Simulation summary

Co2Ga2Lu (space group #139)
functional: AM05
mean density of states in a window of roughly ±0.2 eV centred on EF: 0.540 states/eV per atom